Calculated properties

formula & case & functional & time at which the potential energy reaches its maximum [fs] & displacement of the primary knock-on atom from its lattice site at maximum potential energy [Å] & N–N distance of closest approach in the simulation cell [Å] & N–O distance of closest approach in the simulation cell [Å] & N–Si distance of closest approach in the simulation cell [Å] & O–O distance of closest approach in the simulation cell [Å] \\
\hline
Si$_{2}$N$_{2}$O & nitrogen recoil atom, sinoite structure, axes c < b < a, bonded to 3 Si, 200-atom cell at 0 K, kicked about 3° off [-100], 76° from pointing at a bonded neighbour, on a line that passes 0.2 Å from the N atom 3.9 Å ahead, one trajectory after a recoil of 18.8 eV & r²SCAN molecular dynamics & 45.8 & 2.97 & 1.38 & 1.41 & 1.45 & 2.26 \\